Calculated properties

When Ga4TeSe2S (P3m1) is calculated with HSE06@PBE, the theoretical maximum gap around the Fermi energy is 0.980 eV and the theoretical electronic gap between occupied and empty levels is 0.980 eV.

We ran AM05 on a (0001)-oriented slab of La$_{3}$Sc (~8 Å thick, outermost La replaced by Lu) and found that its theoretical VBM–CBM gap is 0.00 eV.

We ran PBE on the (11$\bar{2}$0) face of YAlO$_{3}$ (R$\bar{3}$c) (5.3 Å thick) and found that its electron affinity χ is 2.32 eV.

When the (11$\bar{2}$0) face of ScIn$_{3}$C$_{3}$ (P$\bar{6}$m2) (3.8 Å thick) is calculated with r2SCAN, the work function Φ is 4.11 eV.